* clean W(110), reaction HfCp(NMe2)3 → C11H22HfN3* + H* (by C-H scission; HfCp(NMe2)3 = (cyclopentadienyl)tris(dimethylamido)hafnium) at a full inhibitor layer of trimethoxy(phenyl)silane (bound by SiPh(OMe)3 → SiC9H13O3* + ½ H2; 1.3 per nm²), less one molecule per cell,, 1.48 nm² supercell, gas pressure 10 Pa: transition-state theory on optB88-vdW//r2SCAN+rVV10 (remark: not checked against measurements; a spectator ligand has slipped on or left its metal; an unconfirmed saddle; assumes that the H is carried off; with estimated vibrations) log10(net TOF / s⁻¹) at 150 °C, without competing reactions 4.1, log10(net TOF / s⁻¹) at 250 °C, without competing reactions 3.6, log10(net TOF / s⁻¹) at 350 °C, without competing reactions 2.1
* a-Al2O3 (7.2 OH/nm²), reaction O-H* + MoCl5 → O-MoCl4* + HCl at a full inhibitor layer of dichlorodimethylsilane (bound by SiMe2Cl2 + H* → SiC2H6Cl* + HCl; 3.6 per nm²), less one molecule per cell,, 1.11 nm² supercell, gas pressure 10 Pa: transition-state theory on r2SCAN+rVV10 (remark: not checked against measurements; one patch of a glass that a learned potential made; the slab has a lower form; with estimated vibrations) log10(net TOF / s⁻¹) at 250 °C, without competing reactions -5.9, log10(net TOF / s⁻¹) at 400 °C, without competing reactions -4.8, log10(net TOF / s⁻¹) at 550 °C, without competing reactions -4.1
* a-TiO2 (4.1 OH/nm²), reaction O-H* + butanal → O-(butanal·H)*, 1.46 nm² supercell, gas pressure 10 Pa: transition-state theory on r2SCAN+rVV10 (remark: this method missed its lab check on sticking probabilities; one patch of a glass that a learned potential made; the product can fall back, so it assumes a further step that takes 1 s) log10(net TOF / s⁻¹) at 150 °C, without competing reactions -4.5, log10(net TOF / s⁻¹) at 250 °C, without competing reactions -6.2, log10(net TOF / s⁻¹) at 350 °C, without competing reactions -7.5, log10(net TOF / s⁻¹) at 450 °C, without competing reactions -8.4
* clean Ru(0001), reaction [C4H7O]* + Hf(NMe2)4 → NMe2* + [C4H7O]Hf(NMe2)3* (Hf(NMe2)4 = tetrakis(dimethylamido)hafnium) at a full inhibitor layer of butanal (bound by butanal → C4H7O* + ½ H2; 3.8 per nm²), 1.57 nm² supercell, gas pressure 10 Pa: transition-state theory on r2SCAN+rVV10 (remark: not checked against measurements; from a constrained structure, not a true saddle; the product can fall back, so it assumes a further step that takes 1 s; with estimated vibrations) log10(net TOF / s⁻¹) at 150 °C, without competing reactions -15.3, log10(net TOF / s⁻¹) at 250 °C, without competing reactions -16.2, log10(net TOF / s⁻¹) at 350 °C, without competing reactions -16.8
* a-SiO2 (4.1 OH/nm²), reaction O-H* + HfCp2Cl2 → O-Hf(C5H5)2Cl* + HCl (HfCp2Cl2 = dichlorobis(cyclopentadienyl)hafnium) at a full inhibitor layer of acetic acid (bound by AcOH + OH* → C2H3O2* + H2O; 3.4 per nm²), less one molecule per cell,, 1.45 nm² supercell, gas pressure 10 Pa: transition-state theory on HSE06-D3(BJ)//r2SCAN+rVV10 (remark: not checked against measurements; an unconfirmed saddle; one patch of a glass that a learned potential made; the separated products may be too high; the slab has a lower form; with estimated vibrations) log10(net TOF / s⁻¹) at 150 °C, without competing reactions -2.4, log10(net TOF / s⁻¹) at 250 °C, without competing reactions -2.4, log10(net TOF / s⁻¹) at 350 °C, without competing reactions -2.4
* clean Cu(111), reaction Hf(OtBu)4 → Hf(OtBu)3* + OtBu* (Hf(OtBu)4 = tetrakis(tert-butoxo)hafnium) at a full inhibitor layer of pyridine (bound by pyridine → C5H4N* + ½ H2; 4.7 per nm²), 1.48 nm² supercell, gas pressure 10 Pa: transition-state theory on optB88-vdW//r2SCAN+rVV10 (remark: not checked against measurements; a surface atom is drawn up, over an unknown barrier; from a constrained structure, not a true saddle; the final products' energy is unknown; with estimated vibrations) log10(net TOF / s⁻¹) at 150 °C, without competing reactions -37.4, log10(net TOF / s⁻¹) at 250 °C, without competing reactions -31.1, log10(net TOF / s⁻¹) at 350 °C, without competing reactions -26.8
* 4H-SiC(0001) surface with each outermost Si atom capped by a single H, reaction Si-H* + MoO2Cl2 → Si-MoO2Cl* + HCl, 0.98 nm² supercell, gas pressure 10 Pa: transition-state theory on rev-vdW-DF2//r2SCAN+rVV10 (remark: this method missed its lab check on sticking probabilities; a lower path may exist; on the hexagonally stacked one of this polytype's two terraces; with estimated vibrations) log10(net TOF / s⁻¹) at 150 °C, without competing reactions -28.8, log10(net TOF / s⁻¹) at 250 °C, without competing reactions -23.4, log10(net TOF / s⁻¹) at 350 °C, without competing reactions -19.7, log10(net TOF / s⁻¹) at 450 °C, without competing reactions -17.1
* amorphous Si3N4 film surface with NH2 and NH site densities of 4.3 and 4.3 nm⁻², respectively, reaction [C5H7O2]* + HfCp(OMe)3 → OMe* + [C5H7O2]Hf(C5H5)(OMe)2 (HfCp(OMe)3 = (cyclopentadienyl)trimethoxohafnium) at a full inhibitor layer of acetylacetone (enol) (bound by Hacac + NH2* → C5H7O2* + NH3; 3.4 per nm²), 1.16 nm² supercell, gas pressure 10 Pa: transition-state theory on HSE06-D3(BJ)//r2SCAN+rVV10 (remark: not checked against measurements; from a constrained structure, not a true saddle; its edge-sharing tetrahedra may be unusually reactive; one patch of a glass that a learned potential made; the final products' energy is unknown; the slab has a lower form; with estimated vibrations) log10(net TOF / s⁻¹) at 150 °C, without competing reactions -51.2, log10(net TOF / s⁻¹) at 250 °C, without competing reactions -42.5, log10(net TOF / s⁻¹) at 350 °C, without competing reactions -36.5
* bare Mo(110), reaction Ru(tmm)(CO)3 → Ru(tmm)(CO)2* + CO* (Ru(tmm)(CO)3 = tricarbonyl(trimethylenemethane)ruthenium) at a full inhibitor layer of bis(dimethylamino)dimethylsilane (bound by SiMe2(NMe2)2 → SiC6H17N2* + ½ H2; 2.0 per nm²), 1.54 nm² cell, gas at 10 Pa: transition-state theory on rev-vdW-DF2//r2SCAN+rVV10 (remark: not checked against measurements; from a constrained structure, not a true saddle; the inhibitors move aside, over an unknown barrier; the rate leaves out the wait in a deeper state, so may be far too fast; the top may be a constrained point on the way into the layer; with estimated vibrations) log10(net TOF / s⁻¹) at 150 °C, without competing reactions 0.4, log10(net TOF / s⁻¹) at 250 °C, without competing reactions -0.2, log10(net TOF / s⁻¹) at 350 °C, without competing reactions -0.6
* amorphous MoO3 with 4.1 OH per nm² (a model of molybdenum's native oxide), reaction [C2H3O2]* + Hf(NMe2)4 → NMe2* + [C2H3O2]Hf(NMe2)3* (Hf(NMe2)4 = tetrakis(dimethylamido)hafnium) at a full inhibitor layer of acetic acid (bound by AcOH + OH* → C2H3O2* + H2O; 4.1 per nm²), less one molecule per cell,, 1.46 nm² cell, gas at 10 Pa: transition-state theory on rev-vdW-DF2//r2SCAN+rVV10 (remark: not checked against measurements; a structure isn't fully relaxed; from a constrained structure, not a true saddle; its electronic state is in doubt; one patch of a glass that a learned potential made; the product can fall back, so it assumes a further step that takes 1 s; the reference layer relaxed to a lower form; with estimated vibrations) log10(net TOF / s⁻¹) at 150 °C, without competing reactions 2.7, log10(net TOF / s⁻¹) at 250 °C, without competing reactions -0.9, log10(net TOF / s⁻¹) at 350 °C, without competing reactions -3.4
* a-HfO2 (6.7 OH/nm²), reaction [C2H3O2]* + Hf(NEtMe)4 → NEtMe* + [C2H3O2]Hf(NEtMe)3* (Hf(NEtMe)4 = tetrakis(ethylmethylamido)hafnium) at a full inhibitor layer of acetic acid (bound by AcOH + OH* → C2H3O2* + H2O; 6.7 per nm²), less one molecule per cell,, 1.19 nm² supercell, gas pressure 10 Pa: transition-state theory on rev-vdW-DF2//r2SCAN+rVV10 (remark: not checked against measurements; an unconfirmed saddle; crowded by its periodic images; one patch of a glass that a learned potential made; the product can fall back, so it assumes a further step that takes 1 s; with estimated vibrations) log10(net TOF / s⁻¹) at 150 °C, without competing reactions -30.5, log10(net TOF / s⁻¹) at 250 °C, without competing reactions -28.6, log10(net TOF / s⁻¹) at 350 °C, without competing reactions -27.2
* hydroxylated monoclinic ZrO2(-111), with 4.5 bridging OH per nm², reaction O-H* + hexyne → O-(hexyne·H)* (hexyne = 3-hexyne), 1.33 nm² cell, gas at 10 Pa: transition-state theory on HSE06-D3(BJ)//r2SCAN+rVV10 (remark: r2SCAN+rVV10 missed its lab check on sticking probabilities; a lower path may exist; the product can fall back, so it assumes a further step that takes 1 s) log10(net TOF / s⁻¹) at 150 °C, without competing reactions -5.0, log10(net TOF / s⁻¹) at 250 °C, without competing reactions -4.2, log10(net TOF / s⁻¹) at 350 °C, without competing reactions -4.3, log10(net TOF / s⁻¹) at 450 °C, without competing reactions -5.6
* wurtzite-structure (B4) CoO(0001) with 5.7 bridging OH per nm², standing in for the native oxide of cobalt, reaction Ru(tmm)(CO)3 → C7H5O3Ru* + H* (by C-H scission, and then H2O leaves to the gas; Ru(tmm)(CO)3 = tricarbonyl(trimethylenemethane)ruthenium) at a full inhibitor layer of acetic acid (bound by AcOH + OH* → C2H3O2* + H2O; 5.7 per nm²), less one molecule per cell,, 1.40 nm² supercell, gas pressure 10 Pa: transition-state theory on r2SCAN+rVV10 (remark: not checked against measurements; from a constrained structure, not a true saddle; the highest top is that of the by-product's leaving; the true top may be higher; with estimated vibrations) log10(net TOF / s⁻¹) at 150 °C, without competing reactions -16.2, log10(net TOF / s⁻¹) at 250 °C, without competing reactions -13.2, log10(net TOF / s⁻¹) at 350 °C, without competing reactions -11.2
* bare TiN(100) surface, reaction [CH3O]* + Mo(PhEt)2 → [CH3O]Mo(PhEt)* + PhEt (Mo(PhEt)2 = bis(ethylbenzene)molybdenum) at a full inhibitor layer of trimethoxy(propyl)silane (bound by Si(nPr)(OMe)3 → SiC5H13O2* + CH3O*; 1.7 per nm²), less one molecule per cell,, 1.78 nm² supercell, gas pressure 10 Pa: transition-state theory on optB88-vdW//r2SCAN+rVV10 (remark: not checked against measurements; from a constrained structure, not a true saddle; its electronic state is in doubt; with estimated vibrations) log10(net TOF / s⁻¹) at 150 °C, without competing reactions -17.5, log10(net TOF / s⁻¹) at 250 °C, without competing reactions -14.5, log10(net TOF / s⁻¹) at 350 °C, without competing reactions -12.5